Simulation summary

At the vdW-DF2 level, tetragonal ordered In₀.₇₅Ga₀.₂₅Bi (P-4m2) shows an average DOS within approximately ±0.2 eV of the Fermi level of 0.246 states/eV per atom.

According to r²SCAN+D3(BJ), OsHBr6 (C2/m) (at 8 GPa) has a volume of 21.0 Å³/atom.

According to GGA-PBEsol, rhombohedral ordered CsI₂.₅Cl₀.₅ (R-3m) has an average electron effective mass of 1.90 m_e.

According to HISS, KNaBa2Br6 (R3) (-1.5% biaxial strain in the (0001) plane) has a calculated minimum direct band gap of 6.276 eV.